DFT results

Q: What does r2SCAN+rVV10, from the Fermi surface give for GeNb3Te3 in P63/m?
A: The mean plasma frequency is 1.67 eV.

Q: What does r2SCAN+rVV10, from the Fermi surface give for Nb3AsTe3 in No. 176?
A: The mean plasma frequency is 1.68 eV.

Task: estimate the r2SCAN, from the Fermi surface result for TiVP in No. 62.
Answer: mean plasma frequency 2.75 eV

Q: What does r2SCAN+rVV10, from the Fermi surface give for Ho2CuSb4 in Pccm?
A: The mean plasma frequency is 4.86 eV.

Q: What does r2SCAN, from the Fermi surface give for Bi2Ta3S6 in No. 189?
A: The mean plasma frequency is 2.56 eV.

Q: What does r2SCAN, from the Fermi surface give for SrLaCd2Ge2 in P-3m1?
A: The mean plasma frequency is 2.36 eV.

Q: What does r2SCAN, from the Fermi surface give for BaPdBi in No. 194?
A: The mean plasma frequency is 3.93 eV.

Task: estimate the r2SCAN, from the Fermi surface result for LuNbCo2Ge4 in Immm.
Answer: mean plasma frequency 2.64 eV

Q: What does r2SCAN, from the Fermi surface give for ScOs in No. 221?
A: The mean plasma frequency is 8.16 eV.

Task: estimate the r2SCAN+rVV10, from the Fermi surface result for CsPd5BiS2 in No. 107.
Answer: mean plasma frequency 2.89 eV

Q: What does r2SCAN, from the Fermi surface give for Ti3AsSe3 in P63/m?
A: The mean plasma frequency is 1.40 eV.

Q: What does r2SCAN, from the Fermi surface give for LaRhCd in No. 189?
A: The mean plasma frequency is 3.36 eV.

Q: What does r2SCAN+rVV10, from the Fermi surface give for Ca3In4N2 in No. 139?
A: The mean plasma frequency is 4.99 eV.

Task: estimate the r2SCAN, from the Fermi surface result for Sc5Zr5Si6 in No. 38.
Answer: mean plasma frequency 1.78 eV

Task: estimate the r2SCAN, from the Fermi surface result for CsPt6P2 in No. 139.
Answer: mean plasma frequency 3.29 eV

Q: What does r2SCAN, from the Fermi surface give for D88 pentatitanium trisilicide?
A: The mean plasma frequency is 2.58 eV.

Task: estimate the r2SCAN, from the Fermi surface result for CuMo3Te4 in No. 2.
Answer: mean plasma frequency 1.14 eV

Q: What does r2SCAN+rVV10, from the Fermi surface give for Ta4BC3 in No. 63?
A: The mean plasma frequency is 4.88 eV.

Task: estimate the PBEsol, from the Fermi surface result for Lu2Rh2Pb in No. 65.
Answer: mean plasma frequency 4.84 eV

Q: What does r2SCAN+rVV10, from the Fermi surface give for La2Ru2I in No. 194?
A: The mean plasma frequency is 1.85 eV.

Q: What does r2SCAN, from the Fermi surface give for K3Ag2Au2Se2 in No. 164?
A: The mean plasma frequency is 2.53 eV.

Task: estimate the r2SCAN, from the Fermi surface result for Pb5Hg2Pd4Se5 in P4/mmm.
Answer: mean plasma frequency 2.23 eV

Q: What does r2SCAN, from the Fermi surface give for Pd5Al3 in No. 55?
A: The mean plasma frequency is 3.84 eV.

Task: estimate the r2SCAN, from the Fermi surface result for MoCo2Al2Ge3 in No. 2.
Answer: mean plasma frequency 1.69 eV

Q: What does r2SCAN, from the Fermi surface give for NaMnCdGe2 in No. 11?
A: The mean plasma frequency is 2.78 eV.

Task: estimate the r2SCAN, from the Fermi surface result for Ba3Ni4P4H2 in No. 139.
Answer: mean plasma frequency 2.80 eV

Q: What does r2SCAN, from the Fermi surface give for Nb2BN in No. 63?
A: The mean plasma frequency is 4.67 eV.

Q: What does r2SCAN+rVV10, from the Fermi surface give for Fe3Pt2Ga in No. 65?
A: The mean plasma frequency is 5.07 eV.

Task: estimate the r2SCAN, from the Fermi surface result for SrAcPt2P2 in No. 4.
Answer: mean plasma frequency 2.49 eV

Q: What does r2SCAN+rVV10, from the Fermi surface give for ScHfI6 in R-3?
A: The mean plasma frequency is 1.71 eV.

Q: What does r2SCAN, from the Fermi surface give for CaRh2B2 in No. 70?
A: The mean plasma frequency is 2.32 eV.

Task: estimate the r2SCAN, from the Fermi surface result for Nb3Co3Ni17P6 in No. 160.
Answer: mean plasma frequency 1.33 eV